r2SCAN predicts that an In atom (with a share of the trapped electrons; neighbours O at 2.10, 2.20, 2.33 and 2.42 Å; nearest metal In at 2.78 Å; 1.88 Å from the defect) at an O vacancy (charge 0; the missing O was bonded to 3 In and 1 Ga; nearest metals In at 1.9 Å, In at 2.1 Å, In at 2.3 Å, Ga at 2.9 Å and Zn at 3.3 Å) in amorphous In-Ga-Zn-O (In:Ga:Zn = 3:1:2) (remark: a learned potential made the glass) has a defect-induced increase in the s-electron population of the atom's sphere of 0.14. LAK on r2SCAN geometries gives a Ga atom (bonded to 5 O; 3.73 Å from the defect) at an O vacancy (charge 0; the missing O was bonded to 3 Ga; nearest metals Ga at 1.6 Å, Ga at 1.7 Å, Ga at 1.8 Å, Ga at 3.2 Å and Ga at 3.4 Å) in amorphous form of Ga2O3 (remark: such values missed their lab check; a learned potential made the glass) a gallium-71 quadrupolar coupling C_Q of -23.4 MHz. HSE06 (relaxed in HSE06) gives V_O defect in amorphous In-Sn oxide, In/Sn = 5/1 (Fermi level at the conduction band edge, relative to ½O2) (remark: a learned potential made the glass; not checked against measurements; some of its traps are shallow in r2SCAN, and may ionise in a larger cell; at some sites another trap is over 1 eV lower) a σ(E_f) over sites, q = 0 of 0.79 eV. PBEsol gives randomly distributed Pd_Ti substitutional defects in titanium disilicide (space group Fddd) (c = 2.9/100 per lattice site, or 9% relative to Ti sites only) a d_min(Pd–Pd) of 3.20 Å, a minimum Pd–Ti nearest-neighbor distance of 3.12 Å, a minimum Pd–Si nearest-neighbor distance of 2.51 Å, a d_min(Ti–Ti) of 3.13 Å, a minimum Ti–Si nearest-neighbor distance of 2.48 Å and a d_min(Si–Si) of 2.44 Å. r2SCAN predicts that B_Si–S_Si in diamond cubic silicon (lowest-energy configuration for each charge state) has a ΔV_rel (q = +1, E_F = E_V) of -11.3 Å³, a relaxation volume of the defect with charge +1, electron chemical potential at the CBM of -14.1 Å³, a dΔE_f/dε for (001) in-plane biaxial strain (positive in tension), q = +1, ε_F = 0 at the VBM of 86 meV/%, a strain sensitivity of the defect formation energy under [110] uniaxial tensile stress, signed minimum over orientations (q = +1, Fermi level at VBM) of 1 meV/% and a max ∂E_form/∂ε for [110] uniaxial stress, tension positive, maximum taken over orientations, charge state q = +1, ε_F = VBM of 79 meV/%. RPBE at r2SCAN's lattice predicts that Al on Zr's site next to C on O's site in monoclinic ZrO2 (space group P21/c) (charge +1, at a 3-fold site of O, C1 symmetry) has a ⟨d(C–O)⟩ over 2 O neighbors of the defect C of 1.467 Å and a ⟨d(Al–O)⟩ over 2 O neighbors of the defect Al of 1.880 Å. HSE06 on r2SCAN+rVV10 geometries predicts that yttrium-doped AlN, hexagonal BN-like polymorph with planarity enforced, 8.33% cation-site doping (on a wurtzite-phase (0001) template at -3% epitaxial strain, single quasirandom Al44Y4N48 supercell) (remark: not checked against measurements) has a film energy relative to the wurtzite-type film of 608.1 meV per formula unit. HSE06 gives Y_Ti–Y_Ti in anatase titanium dioxide (space group I41/amd) (charge -1, spin 1/2, about C1 symmetry, nucleus: Ti with 6 O at 1.84 to 2.05 Å, 2.05 Å from the atom with the most spin) a smallest-magnitude principal value of the ⁴⁷Ti hyperfine tensor of 3.12 MHz, a principal titanium-47 hyperfine parameter of intermediate magnitude of 3.58 MHz, a ⁴⁷Ti hyperfine matrix eigenvalue with the largest absolute value of 3.88 MHz and a core-polarization (CP) term of the ⁴⁷Ti contact hyperfine interaction of -1.36 MHz. PBE0-D3(BJ)//ωB97X-D3(BJ) predicts that the gas-phase dissociative ionization e⁻ + MnEt(CO)5 → MnEt(CO)4⁺ + CO + 2 e⁻ (remark: not checked against measurements; the double hybrid and the other functionals disagree) has a 0 K thermochemical threshold energy of 8.81 eV. HSE06 on r2SCAN geometries gives a Ga atom (bonded to 5 O at 1.81 to 2.00 Å) in amorphous In-Ga-Zn-O (In:Ga:Zn = 2:3:1) (quenched, defect-free, sample ID 3) (remark: such values missed their lab check; a learned potential made the glass) a gallium-71 quadrupolar coupling C_Q of -12.9 MHz. r2SCAN+rVV10 gives the etch step (*O)2SiF2 + HF(g) + NH3(g) → (*O)SiF3 + *OH + NH3(g) (HF breaking the Si-O back bond, with NH3 as the proton's relay; once the site has reacted with 1 HF) on α-quartz SiO2(10-10) with 7.6 vicinal silanols per nm² (A_cell = 1.31 nm²) a zero-point energy difference, transition state minus isolated reactants of 0.17 eV and a zero-point contribution to ΔE_rxn from separated reactants to separated products of 0.10 eV. binary-encounter-Bethe (BEB) theory on G0W0 levels//ωB97X-D3(BJ) predicts that gaseous AlEt (name: ethylaluminium) (remark: not checked against measurements) has an electron energy at the ionization cross section maximum of 59 eV. LDA predicts that an NbOI2-type monolayer of HfOI2 (in a form with no polar shift, on the polar form's lattice) (remark: not checked against measurements; it has no polar well) has an E_tot − E_tot(polar) of 0.0 meV per 8-atom cell. ωB97M-V/SMD//B3LYP-D4 with 12 explicit outer waters gives the reaction of [Hf(OH)2(H2O)6]²⁺ with C3H6O3 in water to give [Hf(C3H4O3)(H2O)6]²⁺ and 2 H2O (ligand, in any protonation state: L-lactate) (remark: not checked against measurements, and ωB97M-V/SMD's mean absolute error on binding constants is 2.5 log units) a log10 equilibrium constant (25 °C) of 9.5 and a Δ_rG° at 25 °C of -54.2 kJ mol⁻¹. rev-vdW-DF2 gives an ordered monolayer of the alcohol C10H5F17O (R-OH → RO* + ½ H2, R = 1H,1H,2H,2H-perfluorodecyl) on bare Cu(100) (2.25 molecules per nm², 1 per cell) a number of gauche defects in the chains of 0 per cell, a mean number of surface anchoring bonds of 4 per molecule and a mean molecule–substrate oxygen–copper bond distance of 2.19 Å. r2SCAN gives N-doped amorphous In-Ga-O (one N_O, In:Ga = 1:5) (averaged over sites) (remark: a learned potential made the glass; not checked against measurements, and a related check on crystals missed) an energy of reaction of ½N2 with the oxygen vacancy of charge 0 to give a filled site of charge -1 (Fermi level at the bottom of the conduction band, negative if energetically favourable) of -0.45 eV. HSE06 predicts that H_i near the a-La2O3/a-SiO2 interface (at a depth of 5.5 Å in amorphous La2O3 from interface 1, bonded to 1 La + 1 O for q = +2 and to 4 La for q = -1) (remark: one site in one model; a metastable level; the glass itself may hold the carrier; includes a wider rearrangement of the stack; the H stays a proton, with its electrons on the stack's own atoms; not converged with the cell's size; its depth differs with its charge; this method missed its lab check; includes rebonding) has an unrelaxed trap level (0 → +1, initial-state geometry) above the valence band top of amorphous La2O3 of 3.06 eV, a reorganization energy in the final charge state, q = 0 → +1 of 1.42 eV and a total mass-weighted displacement, +1/0 of 25.8 amu^½ Å. HSE06 on r2SCAN geometries predicts that a Zn atom (bonded to 4 O; 2.45 Å from the defect) at an O vacancy holding two H (charge +2; as one H on metal and a hydroxyl; the missing O was bonded to 4 Zn; nearest metals Zn at 1.8 Å, Zn at 2.1 Å, Zn at 2.7 Å, Zn at 2.9 Å and Ga at 3.5 Å) in amorphous In-Ga-Zn-O (In:Ga:Zn = 1:3:6) (remark: such values missed their lab check; a learned potential made the glass) has a ⁶⁷Zn quadrupole coupling C_Q (eQV_zz/h) of 29.1 MHz. optB88-vdW//rev-vdW-DF2 gives MoCl5 on H/Mo(321) at an H precoverage of 10.8 atoms/nm² (slab cell with a surface area of 1.11 nm²) (remark: the same calculation in rev-vdW-DF2 missed its lab check on clean surfaces; it may split as it lands) a binding energy to the surface (negative if bound) of -5.13 eV. ωB97M-V/SMD//B3LYP-D4 predicts that the aqueous Si–Ge cleavage intermediate of SiH2(GeH3)-GeH3 (cluster model for SiGe) with HF as the attacking reagent (2 further explicit waters, etchant at 1 mol/L, associative path; at this point: adduct) has a Wiberg bond index (WBI) for the Si-Ge bond to the departing group of 0.66, an IAO-derived charge of the silicon center of 0.71 e, an IAO partial charge of the leaving germanium atom of -0.03 e and a WBI of the newly formed Si–F bond of 0.38. rev-vdW-DF2 predicts that the dissociation of adsorbed NH into adsorbed H and N on Rh(100) has a transition-state N–H bond length for the bond being broken of 1.49 Å, a ν_imag of the transition state (magnitude, slab frozen) of 1168 1/cm, a net atomic Bader charges summed over the adsorbate in the transition state of -0.65 e and a zero-point vibrational energy correction to the forward reaction barrier of -0.18 eV. HSE06 ΔSCF on r2SCAN+rVV10 geometries predicts that a surface Zn atom (bonded to 3 O, and to Cl of the adsorbate; 1.3 Å below the adsorbate-free surface's top heavy atom; one of 2 alike) beside reacted AlCl3 (split into AlCl2 (on O and Zn) and Cl (on Zn)) on hydroxylated wurtzite ZnO(0001), with 5.6 bridging OH per nm² (coverage 0.92 per nm²) (remark: its lab check passed, but had no case like this; the slab has an unscreened polarization field; the slab's own field lowers the top's lines by roughly 0.2 eV against the substrate's; its calibration, in a metal, may not carry over; other products may be lower) has a Zn 2p3/2 BE (vs. E_vac of the adsorbate-free surface, one-point calibration to experiment) of 1024.51 eV. PBEsol ΔSCF on r2SCAN+rVV10 geometries predicts that a surface Ru atom (bonded to 3 H and 9 Ru, and to Si of the adsorbate; 0.1 Å above the adsorbate-free surface's top heavy atom) beside intact adsorbed SiH3(NEt2) on Ru(0001), with a full layer of H in fcc hollows (coverage 0.99 per nm²) (remark: its lab check passed, but had no case like this) has a Ru 3d5/2 binding energy (referenced to the Fermi level, calibrated to one measured line) of 279.75 eV and a Ru 3d5/2 relative binding energy (substrate line set to zero) of -0.25 eV. RPBE//rev-vdW-DF2 gives the reaction Ni(CH2CHCH2)Cp(g) + 16 N2O(g) → Ni(s) + 8 CO2(g) + 5 H2(g) + 16 N2(g) (remark: this method missed its lab check, putting depositions too far uphill) a ΔE_el for the reaction of -38.57 eV, a reaction free energy ΔG(T = 200 °C, p_i = 1 bar for each gas) of -47.97 eV, a reaction free energy ΔG(T = 300 °C, p_i = 1 bar for each gas) of -49.61 eV and a reaction free energy ΔG(T = 400 °C, p_i = 1 bar for each gas) of -51.30 eV. r2SCAN predicts that a free-standing (112) nanofilm (thickness 2.28 nm) of titanium trialuminide (space group I4/mmm) (D0₂₂ structure, 10 atomic layers, 300 K, current along [11-1], by projection on atomic spheres) (remark: magnetic here, unlike the bulk, perhaps spuriously; functionals differ widely on its moments) has a G_layer/G_total (ballistic, layer 1 from the top, Al/Ti) of 12.9 %, a G_layer/G_total (ballistic, layer 2 from the top, Al/Ti) of 9.2 %, a G_layer/G_total (ballistic, layer 3 from the top, Al/Ti) of 9.0 %, a G_layer/G_total (ballistic, layer 4 from the top, Al/Ti) of 9.1 % and a G_layer/G_total (ballistic, layer 5 from the top, Al/Ti) of 9.7 %. HSE06 ΔSCF gives a Si atom (bonded to 2 O at 1.65 to 1.68 Å, 1 N at 1.79 Å and 1 Si at 2.43 Å; 2.1 Å from the defect's centre; 1.5 Å into the amorphous Si4O5N2 from the interface) at an O vacancy with added H (charge +1; 0.1 Å into the Si from the interface) in a stack of Si4O5N2 on Si(001) (remark: atoms' shifts narrowly missed their lab check; one small model of the interface; the frozen core made Si's shifts 12% too large in test molecules; includes this model's interface dipole) a Si 2p core-level shift relative to the mean binding energy inside defect-free Si of 3.63 eV. rev-vdW-DF2 gives MoH2Cp2 adsorbed on Si-terminated tetragonal MoSi2(112) precovered with 6.1 Cl per nm² (1.65 nm² cell) (remark: this method missed its lab check on clean surfaces; the surface itself rearranges; includes a transfer of charge that depends on the cell, and is probably overstated; the search may have missed a lower arrangement of the layer; may include a further rebuilding of the surface) a binding energy to the surface (negative if bound) of -0.90 eV. r2SCAN with half a core hole gives an O atom (neighbours In at 2.12 Å (which has 6 O), In at 2.19 Å (5 O), In at 2.27 Å (6 O)) in amorphous oxide of In and Zn in the atomic ratio 5:1 (no defects, quench #4, broadening = 1 eV, energy calibrated to expt. ZnO peak) (remark: such values missed their lab check; a learned potential made the glass) an O K-edge absorption threshold (taken at a cross-section of 0.25 Mb) of 530.52 eV, an O K-edge XAS centroid (528–548 eV) of 537.84 eV, an O K-edge XAS peak position (1st of 2 peaks) of 532.6 eV and a position of the 2nd of 2 oxygen K-edge absorption peaks of 538.2 eV. r2SCAN+rVV10 + transition-state theory with a kT/h prefactor gives an O vacancy near the interface of amorphous Al2O3 on SnO(001) (1.7 Å into the amorphous Al2O3 from interface 1, total charge +1, reaction: H in the O vacancy → the vacancy + H on a nearby anion) (remark: one path at one site in one model; not checked against measurements) a lg(k_f/s⁻¹), ZPE-corrected, at 125 °C of -14.4 and a lg(k_f/s⁻¹), ZPE-corrected, at 400 °C of -3.0. r2SCAN gives C_Al–V_O in α-alumina (net magnetization 1 μB (q = 0), 2 μB (q = -1)) (remark: it has rearranged away from the named sites; one charge is never the lowest (negative U); the same atoms are lower as another defect) an offset ΔQ of the potential energy curve minima for charge states 0 and -1 of 3.54 amu^½ Å and a largest atomic displacement between the 0 and -1 charge states of 0.69 Å. r2SCAN on HSE06 geometries predicts that a pair made of a beryllium dopant on a silicon site and a vanadium dopant on a silicon site in 4H-silicon carbide (space group P63mc) (4H polytype, charge 0, spin 1/2, on the hexagonal site of Si and the quasi-cubic site of Si, about C1 symmetry, nucleus: C with 1 Be at 1.82 Å and 3 Si at 1.85 to 1.87 Å, 3.19 Å from the atom with the most spin) (remark: in a test radical the isotropic part was over 25% off the all-electron value) has a ¹³C isotropic hyperfine parameter a_iso of 20.6 MHz and a ¹³C anisotropic hyperfine parameter b (A∥ = a + 2b) of 8.53 MHz. harmonic transition-state theory on optB88-vdW//rev-vdW-DF2 predicts that breakdown of Ti(C6H6)2(NH3) already adsorbed on N/Ti-terminated TiN(100) into Ti(C6H6)2* and NH3* (remark: the same calculation in rev-vdW-DF2 missed its lab check on barriers) has a log10(k_f/s⁻¹) at 200 °C of 11.2, a log10(k_f/s⁻¹) at 300 °C of 11.4, a log10(k_f/s⁻¹) at 400 °C of 11.6 and a log₁₀(k_−1/s⁻¹), reverse step, per site with θ = 1 for each reacting adsorbate, T = 300 °C of 3.4.